Computed values

W₂IrPt [Cmmm] | DFT-PBEsol | energy relative to the Pmm2 phase 55.75 meV per atom | Poisson's ratio νH in the Hill approximation 0.265 | longitudinal sound velocity vl (polycrystalline) 5.354 km s⁻¹ | S-wave velocity of the polycrystalline material 3.030 km s⁻¹ | Debye temperature (elastic) 407.9 K
ordered W₀.₅Mo₀.₅Pt [P4/mmm] | RPA@r²SCAN | energy relative to the Pmm2 phase 88.38 meV per atom